First-principles data

At the HSEsol level, Sr2Pd4AuGa3 (P-4m2) shows an average DOS within approximately ±0.4 eV of the Fermi level of 0.380 states/eV per atom.
At the OFR2 level, Ta3W2Mo (Cmmm) shows an average DOS within approximately ±0.4 eV of the Fermi level of 0.778 states/eV per atom.